- In3Ga4AlN8 (Pm), neutral Al-on-Ga antisite (site 2 of 4), 32-atom cell: GW (G₀W₀@r2SCAN) calculated widest gap near the Fermi level 1.807 eV, calculated gap between filled and empty levels 1.807 eV
- BaWN3 (C2/m), Se substituting for N (next to 1 N), 1 in 18: r2SCAN mean distance from the doped site to its nearest neighbour 1.916 Å, change in volume per atom 2.585 %
- CoNi2B (Cmcm), (110)-oriented surface, d_slab = 5.2 Å: r2SCAN+SOC density of states within about 0.2 eV of the Fermi level 0.757 states/eV per atom, largest spin moment on one atom 1.914 μB, largest orbital moment on one atom, in size 0.069 μB
- GeSiC2 (Ama2), (100)-oriented surface, d_slab = 7.9 Å: HSE06 calculated band gap 0.40 eV
- Sn2Si5CGe6 (P1), neutral point defect V_Ge (site 2 of 6), 28-atom simulation cell, with respect to the elemental phases: r2SCAN+rVV10 (remark: doubtful: it includes the strain energy of another functional's geometry) formation energy 1.57 eV
- pyrite platinum pernitride, point defect Te_Pt, substitution level 1/8: DD-r2SCANH calculated widest gap near the Fermi level 0.661 eV
- Sr3YZn4 (P4/mmm), neutral point defect V_Zn (8-fold site), 32-site supercell: PBEsol density of states within about 0.4 eV of the Fermi level 0.707 states/eV per atom
- HfSeHBr (R3m), sheet, 3 layers: r2SCAN+SOC (remark: doubtful) work function 6.27 eV
- Ni8In2P (P4/mmm), point defect O_P, substitution level 1/4: BEEF-vdW density of states within about 0.4 eV of the Fermi level 0.884 states/eV per atom
- In2AlPAs2 (P-3m1), (10-10)-oriented surface, d_slab = 13.4 Å: mTASK density of states within about 0.2 eV of the Fermi level 0.196 states/eV per atom
- Hf2ZrCo2Si3 (Cmcm), neutral point defect V_Si (next to 2 Co, 4 Hf and 3 Zr), 48-site supercell: PBEsol density of states within about 0.4 eV of the Fermi level 0.757 states/eV per atom
- YPd2Zn4 (P42/mnm), (100) surface, 7.3 Å film: HSE06 work function 3.98 eV
- Nb2AgF12 (P-1): r2SCAN+D3(BJ) volume 14.0 Å³ per atom
- Y3RhGa3Sn2 (P-62m): PBEsol elastic constant C33 159.9 GPa, elastic constant C44 74.73 GPa, Poisson's ratio (Hill average) 0.241, longitudinal speed of sound in a polycrystal 4.570 km/s, transverse speed of sound in a polycrystal 2.670 km/s, elastic Debye temperature 319.1 K
- AgGaO2 (Pna21), (100) surface, 10.9 Å film: r2SCAN+rVV10 ionization potential 5.70 eV
- Ti2Pd3 (C2/m), Al substituting for Pd (next to 7 Pd and 5 Ti), 1 in 18: HSEsol density of states within about 0.4 eV of the Fermi level 0.468 states/eV per atom
- V2AlN (P63/mmc), (11-20)-oriented surface, d_slab = 5.7 Å: PBEsol calculated band gap 0.00 eV
- TlMnSbI6 (P312), (11-20)-oriented surface, d_slab = 3.8 Å: r2SCAN calculated band gap 1.88 eV
- LaScO2Se (Cmcm): r2SCAN formation energy -3.31 eV per atom
- BiSO (I4/mmm), (100)-oriented surface, d_slab = 5.9 Å: r2SCAN surface energy 0.74 J/m²
- Mg2Cd3Se2Te3 (I-4m2): PET-OMat-S+D3(BJ) (machine-learned potential) elastic constant C44 16.61 GPa, Poisson's ratio (Hill average) 0.370, longitudinal speed of sound in a polycrystal 3.443 km/s, transverse speed of sound in a polycrystal 1.565 km/s, elastic Debye temperature 166.2 K
- Ta3W4Mo (P4/mmm), point defect Nb_Ta (site 2 of 2), substitution level 1/12: r2SCAN+SOC density of states within about 0.4 eV of the Fermi level 0.535 states/eV per atom
- Cd5Zn2Se3Te4 (R3m), neutral point defect V_Cd (site 1 of 5), 42-atom simulation cell, with respect to the elemental phases: MACE-MPA-0 (machine-learned potential) formation energy 2.22 eV
- Y2PtCu4Ga3 (P-4m2), La substituting for Y, 1 in 8: PET-OMat-S (machine-learned potential) substitution energy 0.11 eV
- Ti2N (dititanium nitride) (P-31m): BEEF-vdW density of states within about 0.2 eV of the Fermi level 0.860 states/eV per atom
- Fe2IrCo5 (I4/mmm), neutral point defect Co_Fe, 32-site supercell: r2SCAN mean outward shift of the defect site's first shell of neighbours -0.005 Å, largest shift of a host atom 0.035 Å
- MoAl5 (R-3c), point defect Cu_Mo, substitution level 1/8: PBEsol substitution energy 2.30 eV
- Pb2Sn2HgS5 (Cm), point defect Br_S (site 5 of 5), substitution level 1/15: r2SCAN (remark: doubtful) substitution energy 0.13 eV
- AuGaSe2 (I-42m), (101)-oriented surface, d_slab = 5.1 Å: HISS (remark: doubtful: it includes the strain energy of another functional's geometry) surface energy 0.27 J/m²
- LaCoNiAs2 (Cmme), point defect P_As (4-fold site), substitution level 1/12: LDA (remark: doubtful: it includes the strain energy of another functional's geometry) substitution energy -0.62 eV
- LaRuSbO6 (P312): N12 largest spin moment on one atom 1.413 μB
- Cd2STe (Pmn21): r2SCAN calculated band gap 0.82 eV